According to HSE06+D3(BJ), Cu₂Sb₂S₅ (C2/m) (remark: doubtful: it includes the strain energy of another functional's geometry) has a formation energy of -0.2 eV/atom.
At the r²SCAN+D3(BJ) level, Zn₂MgSrF₈ (Cmmm) shows a formation energy of -3.2 eV/atom.
According to rev-vdW-DF2, In₄Zn₂SeS₇ (Pm) has a formation energy of -0.7 eV/atom.
When Ni5As2 (P63cm) is measured, the formation enthalpy is -251.1 kJ/mol (single crystal, 298.15 K). At the BEEF-vdW level, Ni₅As₂ (Ibam) (remark: doubtful: it includes the strain energy of another functional's geometry) shows a formation energy of -0.2 eV/atom.
At the HSE06 level, TlMgCsCl₆ (P312) shows a formation energy of -1.5 eV/atom.
At the OFR2 level, CaV2B6 (Immm) shows a formation energy of -0.6 eV/atom.
As measured, ZnSiO3 (phase not stated) has a formation enthalpy of -1260 kJ/mol, or -2.612 eV/atom (298 K). At the SevenNet-l3i5+D3(BJ) (machine-learned potential) level, zinc metasilicate (Pnc2) shows a formation energy of -2.1 eV/atom.
According to LDA, Zn2SeTe (Cm) (remark: doubtful: it includes the strain energy of another functional's geometry) has a formation energy of -0.5 eV/atom.